Computed values

Within DFT-PBE, substitutional copper on the silver site (Cu_Ag) in SnAgNi2 (R-3m, rhombohedral) (biaxial ε_∥ = +1.6% on (111), 12.5% Cu) is found to have a density of states within about 0.4 eV of the Fermi level of 0.595 states/eV per atom.
Within SevenNet-0 (machine-learned potential), neutral gallium on the titanium site (Ga_Ti) in ordered Hf0.5Ti0.5Ga2 (I-4m2, tetragonal) (supercell size: 24 atoms, reference: pure elements) is found to have a defect formation energy of 1.39 eV.